Simulation summary

| Crystal | Symmetry | Case | Theory | Remark | Result | measured |
|---|---|---|---|---|---|---|
| LiCo2O4 | P2/m | - | r²SCAN | doubtful | N(E) within ~0.4 eV of EF 0.320 states/eV per atom; spin polarisation near the Fermi level -81.70 % | - |
| TiWN | Cm | Zr substituting for Ti (site 1 of 2), 11.1% Zr | LDA | - | N(E) within ~0.4 eV of EF 0.403 states/eV per atom | - |
| TaWMo10 | I4/mmm | - | PBEsol | - | N(E) within ~0.4 eV of EF 0.570 states/eV per atom; alloy formation enthalpy from the P4/mmm parent compounds WMo5 and TaMo5 -4.154 meV per atom | - |
| RuCuAl4 | I422 | Cd on the Al site, dopant: Cd, 6.25% | rev-vdW-DF2 | - | N(E) within ~0.4 eV of EF 0.483 states/eV per atom | - |
| WMoN2 | P6_3/mmc | Sb on the W site, 1/8 substitution | r²SCAN | - | N(E) within ~0.4 eV of EF 0.391 states/eV per atom | - |
| Hf2TaNbC4 | P2/m | neutral antisite Hf on the Nb sublattice, 32-site supercell | PBE | - | N(E) within ~0.4 eV of EF 0.272 states/eV per atom | - |
| awaruite (FeNi3) | - | - | PBEsol | - | N(E) within ~0.4 eV of EF 0.814 states/eV per atom; spin polarisation near the Fermi level -58.78 %; largest atomic spin magnetic moment 2.866 μB | ordered moment 2.97 μB (Cu3Au type, for Fe, ordered, neutron diffraction) |
| MnP-type PdGe | Pnma | - | PBE | - | N(E) within ~0.4 eV of EF 0.294 states/eV per atom | - |
| CSi5 | P3m1 | - | rev-vdW-DF2 | - | N(E) within ~0.4 eV of EF 0.076 states/eV per atom | - |
| RuO2 | P42/mnm | neutral C interstitial, 24-atom cell | PBE | - | N(E) within ~0.4 eV of EF 0.501 states/eV per atom | - |
| NbWTi2O8 | Cm | - | PBEsol | doubtful: the cell isn't fully relaxed | N(E) within ~0.4 eV of EF 0.238 states/eV per atom; VRH shear modulus G 68.95 GPa; isotropic Young's modulus in the Voigt–Reuss–Hill (VRH) scheme 183.6 GPa; alloy formation enthalpy from the Cm parent compounds WTiO4 and NbTiO4 -11.76 meV per atom; νH 0.332; longitudinal acoustic velocity (polycrystalline average) 6.964 km/s | - |
| Ni2Pt2GeSi3 | Pm | - | PBE | - | N(E) within ~0.4 eV of EF 0.315 states/eV per atom; alloy formation enthalpy from the Pm parent compounds Ni4GeSi3 and Pt4GeSi3 6.247 meV per atom | - |
| Si4C3Ge | P-43m | neutral C vacancy, 64-atom cell | AM05 | doubtful | N(E) within ~0.4 eV of EF 0.101 states/eV per atom | - |
| SnGe | P3m1 | Bi on the Sn site (next to 4 Sn), 1/12 substitution | LDA | - | N(E) within ~0.4 eV of EF 0.159 states/eV per atom | - |
| Y2Sc2Si3 | P-6m2 | - | r²SCAN | - | N(E) within ~0.4 eV of EF 0.455 states/eV per atom | - |
| Na2CdPb | F-43m | - | r²SCAN | - | N(E) within ~0.4 eV of EF 0.143 states/eV per atom | - |
| Ge2SbGaTe5 | P3m1 | - | LDA | - | N(E) within ~0.4 eV of EF 0.315 states/eV per atom | - |
| Ga2NAs | P3m1 | neutral Ga-on-As antisite, 36-atom cell | r²SCAN | - | N(E) within ~0.4 eV of EF 0.104 states/eV per atom | - |
| ThSi2 | I41/amd | - | r²SCAN | - | N(E) within ~0.4 eV of EF 0.641 states/eV per atom | - |
| NbW2MoSe8 | Pmm2 | Fe on the W site (site 2 of 2), 1/4 substitution | GFN1-xTB (tight binding) | - | N(E) within ~0.4 eV of EF 0.278 states/eV per atom | - |
| NbCo2 | I41/amd | under -1% of biaxial strain in the (001) plane | PBE | - | N(E) within ~0.4 eV of EF 1.568 states/eV per atom | - |
| cubic SiP2 | - | Sb on the Si site, 1/8 substitution | PBEsol | - | N(E) within ~0.4 eV of EF 0.144 states/eV per atom | - |
| HfZr2TiN4 | P2/m | S on the N site (next to 2 Hf, 1 Ti and 3 Zr), dopant: S, 25% | r2SCAN+SOC | - | N(E) within ~0.4 eV of EF 0.339 states/eV per atom | - |
| TiTaCN | R3m | neutral Ti-site vacancy, 28-site supercell | r2SCAN+SOC | - | N(E) within ~0.4 eV of EF 0.247 states/eV per atom | - |
| Ru2P | Pnma | - | PBEsol | - | N(E) within ~0.4 eV of EF 0.899 states/eV per atom | - |
| Ga2NP | R3m | neutral H interstitial defect, 28-site supercell | PBEsol+D3 | doubtful | N(E) within ~0.4 eV of EF 0.100 states/eV per atom | - |
| WHfS4 | P-6m2 | P on the S site (next to 3 Hf), dopant: P, 25% | LDA | - | N(E) within ~0.4 eV of EF 0.259 states/eV per atom | - |
| CoAgSi2 | Pmc2_1 | - | r2SCAN+rVV10 | - | N(E) within ~0.4 eV of EF 0.359 states/eV per atom | - |
| Sn2GeSi | Pmm2 | As on the Sn site (next to 2 Ge and 2 Sn), dopant: As, 6.25% | r²SCAN | doubtful | N(E) within ~0.4 eV of EF 0.135 states/eV per atom | - |
| TiCoNiAl | P4mm | W on the Ti site, dopant: W, 25% | PBE | - | N(E) within ~0.4 eV of EF 0.813 states/eV per atom | - |
| Ta3NbC4 | P-6m2 | - | LDA | doubtful | N(E) within ~0.4 eV of EF 0.394 states/eV per atom | - |
| NbMo3S8 | Pmm2 | - | PBE+D3(BJ) | - | N(E) within ~0.4 eV of EF 0.240 states/eV per atom | - |